Simulation summary

Al2 Ce1 Zn2(112) surface (I4/mmm)
functional: RPBE
remark: on (112), C nearest to Ce, O to Al
activation barrier Ea for dissociating gaseous CO₂ on the surface, calculated with the RPBE functional: 0.053 eV

YCu9Sn2 (P4/mbm), (001) surface
functional: RPBE
remark: on the Cu side of (001), next to Cu
activation barrier Ea for dissociating gaseous CO₂ on the surface, calculated with the RPBE functional: 1.21 eV
ETS for CO₂ dissociation in RPBE: 1.21 eV
DFT-RPBE energy of side-by-side CO₂ dissociation products: 0.86 eV

Ga3 Ge1(211) surface (Fm3̄m)
functional: RPBE
remark: on (211), next to Ga
activation barrier Ea for dissociating gaseous CO₂ on the surface, calculated with the RPBE functional: 1.768 eV
ETS for CO₂ dissociation in RPBE: 1.77 eV

Pt1 Se1(101) surface (P4₂/mmc)
functional: RPBE
remark: on (101), C next to Pt, O to Se
activation barrier Ea for dissociating gaseous CO₂ on the surface, calculated with the RPBE functional: 1.928 eV
DFT-RPBE energy of side-by-side CO₂ dissociation products: 1.52 eV
ETS for CO₂ dissociation in RPBE: 1.93 eV

Sc5 Te4(110) surface (I4/m)
functional: RPBE
remark: on (110), with the saddle 0.54 eV below the gas
activation barrier Ea for dissociating gaseous CO₂ on the surface, calculated with the RPBE functional: 0.00 eV

γ′-Ni₃Al(111) surface
functional: RPBE
remark: on (111), C next to Ni, O to Al and Ni
activation barrier Ea for dissociating gaseous CO₂ on the surface, calculated with the RPBE functional: 0.701 eV
DFT-RPBE energy of side-by-side CO₂ dissociation products: -0.36 eV
ETS for CO₂ dissociation in RPBE: 0.70 eV

Pt4SeS3 (P-4m2), (114) surface
functional: RPBE
remark: on (114), C next to Pt, O to Se
activation barrier Ea for dissociating gaseous CO₂ on the surface, calculated with the RPBE functional: 2.038 eV
DFT-RPBE energy of side-by-side CO₂ dissociation products: 1.68 eV
ETS for CO₂ dissociation in RPBE: 2.04 eV

Ge2 Ni2 Tm1(001) surface (I4/mmm)
functional: RPBE
remark: on the Tm side of (001), with the saddle 0.78 eV below the gas
activation barrier Ea for dissociating gaseous CO₂ on the surface, calculated with the RPBE functional: 0.00 eV

Al1 Mo4 Se8(100) surface (F4̄3m)
functional: RPBE
remark: on (100), next to Mo
activation barrier Ea for dissociating gaseous CO₂ on the surface, calculated with the RPBE functional: 2.048 eV
DFT-RPBE energy of side-by-side CO₂ dissociation products: 0.35 eV
ETS for CO₂ dissociation in RPBE: 2.05 eV

KMo3Se3 (P63/m), (10-10) surface
functional: RPBE
remark: on (10−10), C next to K, O to K and Se
activation barrier Ea for dissociating gaseous CO₂ on the surface, calculated with the RPBE functional: 3.101 eV
RPBE energy barrier for CO₂ dissociation from the molecularly adsorbed state: 3.25 eV
ETS for CO₂ dissociation in RPBE: 3.10 eV

As1 Ge1 Se1(001) surface (Pnna)
functional: RPBE
remark: on (001), nearest to As
activation barrier Ea for dissociating gaseous CO₂ on the surface, calculated with the RPBE functional: 3.368 eV
DFT-RPBE energy of side-by-side CO₂ dissociation products: 2.61 eV
ETS for CO₂ dissociation in RPBE: 3.37 eV

MgPd2Sn2 (Pmmn), (010) surface
functional: RPBE
remark: on (010), nearest to Mg and Pd
activation barrier Ea for dissociating gaseous CO₂ on the surface, calculated with the RPBE functional: 0.85 eV
RPBE energy barrier for CO₂ dissociation from the molecularly adsorbed state: 1.50 eV
ETS for CO₂ dissociation in RPBE: 0.85 eV
DFT-RPBE energy of side-by-side CO₂ dissociation products: 0.13 eV

Pd4 Sc3(145̄0) surface (R3̄)
functional: RPBE
remark: on (14−50)
activation barrier Ea for dissociating gaseous CO₂ on the surface, calculated with the RPBE functional: 0.00 eV

Ga1 S1 Tl1(101̄0) surface (P31m)
functional: RPBE
remark: on (10−10), next to Ga
activation barrier Ea for dissociating gaseous CO₂ on the surface, calculated with the RPBE functional: 1.52 eV
ETS for CO₂ dissociation in RPBE: 1.52 eV

Bi1 In2 Te1(0001) surface (P3̄m1)
functional: RPBE
remark: on (0001), C nearest to In, O to In and Te
activation barrier Ea for dissociating gaseous CO₂ on the surface, calculated with the RPBE functional: 3.523 eV
ETS for CO₂ dissociation in RPBE: 3.52 eV

Al3 Zn1 Zr2(101̄1) surface (R3̄m)
functional: RPBE
remark: on the Zr side of (10−11), with the saddle 1.43 eV below the gas
activation barrier Ea for dissociating gaseous CO₂ on the surface, calculated with the RPBE functional: 0.00 eV